Simulation summary

the Σ7 (41-50) twin boundary in WC-type MoP by RPBE (remark: not checked against measurements) => work of separation 3.23 J/m²
free pair of neutral hydrogen and niobium atoms, lowest-lying state found, measured from the free-atom dissociation limit by scalar-relativistic ωB97M-V (remark: not checked against measurements) => interaction energy (0.25 Å apart) 542.5 eV, interaction energy (0.3 Å apart) 376.0 eV, interaction energy (0.35 Å apart) 271.9 eV, interaction energy (0.4 Å apart) 200.3 eV, interaction energy (0.45 Å apart) 148.9 eV, interaction energy (0.5 Å apart) 111.4 eV